First-principles data

## CuIn₂AsS₂ (I4̄m2)
r²SCAN results
volume: 23.5 Å³/atom

## GdIrGe (Pnma)
r²SCAN results
density: 12.27 g/cm³
energy above competing phases: -22 meV/atom
cohesive energy: 5.95 eV/atom
states at Fermi level: 0.39 per eV per atom

## Fe₃Al₁₃ (R3c), (022̄1) surface, without spin polarization
r²SCAN results
surface energy: 1.52 J/m2

## As₂SO₆ (P2₁2₁2)
HSE06+D3 results
net moment: 0.00 μB/atom

## CsMg₄P₃ (P4/mmm)
r²SCAN results
lattice thermal conductivity along a at 300 K by the Boltzmann equation in r2SCAN: 4.71 W/(m K)
lattice thermal conductivity along b at 300 K by the Boltzmann equation in r2SCAN: 4.71 W/(m K)
lattice thermal conductivity along c at 300 K by the Boltzmann equation in r2SCAN: 1.13 W/(m K)
free path beyond which half of the heat is carried at 300 K by the Boltzmann equation in r2SCAN: 12.0 nm
mean lattice thermal conductivity with one isotope of each element at 300 K by the Boltzmann equation in r2SCAN: 3.59 W/(m K)
share of the heat-carrying phonons' scattering that is by four-phonon collisions at 300 K by the Boltzmann equation in r2SCAN: 16.6 %

## MnNi₅As (P4/mmm)
r²SCAN+rVV10 results
largest atomic moment: 3.65 μB
magnetisation: 0.69 T
size of the spin polarisation at Fermi level: 18 %
lead of parallel spins over the best other order: 9 meV per magnetic atom

## stannite-type Cu₂ZnSiTe₄
HSE06 results
calculated least direct gap: 1.17 eV
calculated band gap with spin-orbit coupling: 0.89 eV
density: 5.64 g/cm³
energy above competing phases: -7 meV/atom
experiment: band gap = 1.47 eV (tetragonal), band gap = 1.47 eV (stannite, 300 K, direct), density = 5.77 g/cm³ (stannite, 300 K, X-ray)

## RbYO₂ (R3̄m), (101̄4) surface
r²SCAN results
ionization energy: 3.75 eV

## LiRuIn2 (Fm-3m), (110) surface
GGA-PBEsol results
surface energy: 1.09 J/m2

## La₅ZnPb₃ (P6₃/mcm), (112̄2) surface
r²SCAN results
surface energy: 0.82 J/m2

## Sc₅SiSe₅ (Cm)
r²SCAN results
density: 4.42 g/cm³
cohesive energy: 5.12 eV/atom
states at Fermi level: 0.256 per eV per atom

## Hf₅Si₃N (P6₃/mcm), (101̄1) surface
r²SCAN results
surface energy: 2.17 J/m2

## Ge₂MoO₅ (P2₁/c)
r²SCAN results
net moment: 0.00 μB/atom

## Sc₃Bi₂Te (I4/mmm)
the Boltzmann equation for a metal (on r²SCAN's electron-phonon coupling, with PBEsol's spin-orbit correction) results
mean free path of electrons at 300 K in r2SCAN, with any correction for spin-orbit coupling: 8.0 nm
phonon-limited resistivity at 300 K in r2SCAN, with any correction for spin-orbit coupling: 31.30 μΩ cm
resistivity at 300 K of a square wire 8 nm wide in r2SCAN, with any correction for spin-orbit coupling: 44.1 μΩ cm
Drude lifetime of the electrons at 300 K in r2SCAN, with any correction for spin-orbit coupling: 13.4 fs
ratio of the highest to the lowest resistivity by direction in r2SCAN, with any correction for spin-orbit coupling: 1.17
phonon-limited resistivity at 300 K along the best direction in r2SCAN, with any correction for spin-orbit coupling: 28.25 μΩ cm

## Pt3Si (C2/m), (11-1) surface
r²SCAN results
work function: 5.31 eV

## Cd₃BeS₄ (I4̄2m)
HSE06 results
calculated band gap: 2.70 eV